First-principles data

Q: What does r²SCAN give for the (11-20) surface of MgPbS2 (space group R-3m) (9.7 Å film)?
A: The ionization potential is 4.45 eV.